## SrRuO₄ (strontium ruthenium oxide) [I4₁/a, No. 88]
r2SCAN results
magnetic moment: 0.0 μB per atom

## Sn₁₆(AsF₃)(BF₄)₇F₂₅ [Cm, No. 8]
r2SCAN+rVV10 results
magnetic moment: 0.0 μB per atom

## MnB2O4 [P21/c]
r2SCAN+U results
magnetic moment: 0.0 μB per atom

## Ta₄Nb₈O₂₈ClF₃ [Cmmm, No. 65]
HSE06 results
magnetic moment: 0.0 μB per atom

## HgZnSe₂ (mercury zinc selenide) [I4̄2d, No. 122]
r2SCAN results
magnetic moment: 0.0 μB per atom

## Sr₂La₈ZrSi₅O₂₆ [P1, No. 1]
r2SCAN results
magnetic moment: 0.0 μB per atom

## Fe8Al2Si [R-3m]
r2SCAN results
magnetic moment: 1.7 μB per atom

## Tm₃Cu₄Si₄ (thulium copper silicide) [Immm, No. 71]
r2SCAN results
remark: 4f moments left out
magnetic moment: 0.0 μB per atom

## Ta4Co4Si7 [I4/mmm]
r2SCAN results
remark: the magnetic order is undecided
magnetic moment: 0.0 μB per atom

## In₁₅RhSe₁₆S₈ [P1, No. 1]
r2SCAN+rVV10 results
magnetic moment: 0.0 μB per atom

## LiMg₂IO₆ [R3, No. 146]
r2SCAN results
magnetic moment: 0.0 μB per atom

## AgAuSe (silver gold selenide) [Cmcm, No. 63]
r2SCANh results
magnetic moment: 0.0 μB per atom

## calcium indate [Fd3̄m, No. 227]
HSE06 results
magnetic moment: 0.0 μB per atom

## Hg3BeS4 [I-42m]
r2SCAN+rVV10 results
magnetic moment: 0.0 μB per atom

## Al2Se2S [Imm2]
r2SCAN results
magnetic moment: 0.0 μB per atom

## L12 TiPd₃
r2SCAN results
magnetic moment: 0.0 μB per atom

## SrLaCuS₃ (strontium lanthanum copper sulfide) [Pnma, No. 62]
r2SCAN results
magnetic moment: 0.0 μB per atom

## Ba₅Ga₄Se₁₀ (barium gallium selenide) [Fmm2, No. 42]
r2SCAN+rVV10 results
magnetic moment: 0.0 μB per atom

## WC-type MoN [P-6m2]
r2SCAN results
magnetic moment: 0.0 μB per atom

## MnPd₇Ge₂ (manganese palladium germanide) [I4/mmm, No. 139]
r2SCAN results
magnetic moment: 0.0 μB per atom

## Nb-Zn compound Nb₆Zn₇ [R3̄m, No. 166]
r2SCAN results
magnetic moment: 0.0 μB per atom

## Ag-Au compound Ag₃Au₄ [Immm, No. 71]
r2SCAN+rVV10 results
magnetic moment: 0.0 μB per atom

## MgGa₂As₂ (magnesium gallium arsenide) [R3̄m, No. 166]
r2SCAN results
magnetic moment: 0.0 μB per atom

## Mg₃VIn₈Sn₄As₁₆ [Cm, No. 8]
r2SCAN+rVV10 results
magnetic moment: 0.0 μB per atom